PW6B95-D3(BJ)//ωB97X-D3(BJ) predicts that the exit-channel complex of the gas-phase NbH2F3 + SiH4 → NbH3F2 + SiH3F ligand exchange (2S+1 = 1) (remark: not checked against measurements) has a ΔH(298 K) relative to separated reactants of -26.0 kJ mol⁻¹.
r²SCAN predicts that (111) cleavage of strontium difluoride (SrF2) in Fm-3m (CaF2-type, interlayer spacing 1.67 Å at the cut, F termination on both faces) has an unrelaxed E_sep (opening δ = 1.05 Å) of 0.626 J/m², an unrelaxed E_sep (opening δ = 1.4 Å) of 0.740 J/m², an unrelaxed E_sep (opening δ = 1.9 Å) of 0.824 J/m², an unrelaxed E_sep (opening δ = 2.6 Å) of 0.868 J/m², an unrelaxed E_sep (opening δ = 3.6 Å) of 0.883 J/m² and a decohesion energy for complete rigid separation of 0.888 J/m².
RPBE on r2SCAN+rVV10 geometries gives the short-circuited HfN(111)/wz-ZnO(0001)/HfN(111) heterostructure with each electrode terminated by its N plane (thickness 8 cation planes, B1-HfN strained in plane to the ferroelectric, atomically sharp interfaces, monodomain) (remark: not checked against measurements; an electrode reconstructed; sensitive to the k-mesh; carriers spilled into the film in r2SCAN+rVV10, so barriers and fields reflect a pinned band edge, not the interface) an electric field across the film thickness (negative when opposing the polarisation) of 4.7 MV/cm.
DD-PBE0 predicts that O interstitial defect in amorphous InGaZnO4, cooling rate = 3 K/ps (at a site where it rests at charge 0 as a peroxide ion, with O bonded to Zn at 2.08 Å, Ga at 2.20 Å, Zn at 2.21 Å, and O bonded to Ga at 1.93 Å, In at 2.20 Å) (remark: a learned potential made the glass; not checked against measurements, and a related check on crystals missed; a single hole may be bound too weakly; one site in one model; includes a lasting rearrangement of the glass) has an effective correlation energy U_eff of -0.65 eV.
RPBE//rev-vdW-DF2 predicts that the reaction Al(C2H5)I2* → Al(C2H5)I* + I* on Al-terminated D023-ZrAl3(110) (remark: this method puts whole depositions too far uphill) has a reaction energy for separately adsorbed reactants and products of -0.38 eV.
PBEsol ΔSCF on HSE06 geometries gives an O atom (bonded to 1 H at 0.97 Å and 2 In at 2.08 to 2.19 Å; bonded to the added H; 3.2 Å into the amorphous In2O3 from the interface) at an In vacancy with added 3 H (charge +2; 3.5 Å into the amorphous In2O3 from the interface) in a stack of HfO2 on In2O3 (both amorphous) (remark: atoms' shifts narrowly missed their lab check; one small model of the interface; includes a wider rearrangement of the stack) an O 1s binding energy shift with respect to the same atom without the defect of 1.78 eV, an O 1s initial-state shift referenced to the same atom without the defect of 0.87 eV and a final-state relaxation contribution to the O 1s BE shift vs. the same atom with no defect of 0.91 eV.
r²SCAN predicts that the 12 O atoms (those within 4 Å of the defect) at an O vacancy (charge +2; the missing O was bonded to 3 In; nearest metals In at 2.3 Å, In at 2.4 Å, In at 2.8 Å, In at 3.6 Å and In at 3.6 Å) in amorphous multicomponent oxide with In, Ga and Zn cations in a mole ratio of 4:1:1 (remark: not checked against measurements; a learned potential made the glass; includes a lasting rearrangement of the glass; without the cell's charged background, about 0.2 eV higher per unit of positive charge) has an initial-state ⟨EB(defect) − EB(no defect)⟩ for the O 1s level of the same atoms of 0.35 eV.
TASK on r2SCAN+rVV10 geometries predicts that the short-circuited TiN(111)/wz-Al0.67Sc0.33N(0001)/TiN(111) heterostructure with each electrode terminated by its Ti plane (8 cation planes thick, ordered alloy with zigzag chains of the rarer cation, rock-salt TiN strained to fit the film, abrupt single-domain model, with 1/3 H added for each outermost cation at its top interface, polarized toward the top interface) (remark: the same calculation in HSE06 missed its lab check; the electrode is strained by up to 5.6%) has an electron injection barrier at the electrode from which the polarization points away of 0.95 eV, an n-type SBH (polarization into the interface) of 1.77 eV, a hole injection barrier at the electrode from which the polarization points away of 3.06 eV and a hole barrier Φh at the interface with positive bound polarization charge of 2.25 eV.
GGA-PBEsol gives the band of the Al-O stretch of O bonded to Al and two Hf (mixed with the skeletal bend at Hf bonded to C and six O; one mode per cell) at the reacting site after the step O-H* + AlMe3 → O-AlMe2* + CH4 on hydroxylated (-111) face of monoclinic-phase HfO2 with singly coordinated OH at 2.3 nm⁻² and bridging OH at 2.3 nm⁻² (1.3 nm² surface cell) (remark: such values missed their lab check in r2SCAN+rVV10; the product may have lower forms) a harmonic frequency of 779 1/cm.
r²SCAN predicts that an O atom (bonded to 3 Ga; 2.93 Å from the defect) at an O vacancy holding one H (charge +1; as H on metal; the missing O was bonded to 3 Ga; nearest metals Ga at 1.9 Å, Ga at 2.2 Å, Ga at 2.5 Å, Ga at 3.4 Å and Ga at 3.4 Å) in amorphous In-Ga-O with In:Ga = 1:5 (remark: such values missed their lab check; a learned potential made the glass; includes a lasting rearrangement of the glass) has a ¹⁷O quadrupole coupling C_Q (eQV_zz/h) of 4.43 MHz and an asymmetry parameter η of the electric field gradient tensor of 0.40.
r²SCAN gives Sc on Ti's site in rutile TiO2 in P42/mnm (charge -1, atom: O with 2 Ti at 1.90 to 1.91 Å and 1 Sc at 2.07 Å, 2.1 Å from the defect) a net Bader charge on O in the ground state of -1.19 e and an O Bader charge variation ΔQ with respect to the perfect lattice of -0.02 e.
r2SCAN+rVV10 predicts that chlorotrimethylsilane on the bare GaP(110) surface (molecular adsorption, coverage 0.80 nm⁻²) (remark: this method missed its lab check) has an adsorption energy (negative if bound) of -0.66 eV.